Simulation summary

monoclinic KTiPSe5 (No. 12) was studied in HSE06 + spin-orbit coupling, where its undoped Seebeck coefficient (900 K) equals -127 μV/K.
orthorhombic RuSi2 (No. 64) was studied in HSE06 + spin-orbit coupling, where its undoped Seebeck coefficient (600 K) equals 611 μV/K and its undoped Seebeck coefficient (900 K) equals 482 μV/K.
NbO2 (P21/c) was studied in r2SCAN + spin-orbit coupling (remark: The undoped crystal's own electrons and holes change the coefficient by 10 μV/K or more up to 10¹⁸ per cm³ at 300 K, up to 10²⁰ at 600 K and up to 10²¹ at 900 K, and the second set's often at heavier doping and lower temperature too. Those values, of which some even have their sign reversed, hang on the gap, and on giving electrons and holes the same relaxation time. r2SCAN usually makes a gap too narrow. HSE06 gives these bands a gap of 0.99 eV), where its undoped Seebeck coefficient (best conducting, 300 K) equals -219 μV/K, its undoped Seebeck coefficient (best conducting, 600 K) equals -128 μV/K, its undoped Seebeck coefficient (best conducting, 900 K) equals -79 μV/K, its undoped Seebeck coefficient (second, 300 K) equals -500 μV/K, its undoped Seebeck coefficient (second, 600 K) equals -313 μV/K and its undoped Seebeck coefficient (second, 900 K) equals -229 μV/K.
tetragonal In2AsP (No. 122) was studied in HSE06 + spin-orbit coupling, where its undoped Seebeck coefficient (a, 600 K) equals -553 μV/K, its undoped Seebeck coefficient (a, 900 K) equals -350 μV/K, its undoped Seebeck coefficient (c, 600 K) equals -551 μV/K and its undoped Seebeck coefficient (c, 900 K) equals -349 μV/K.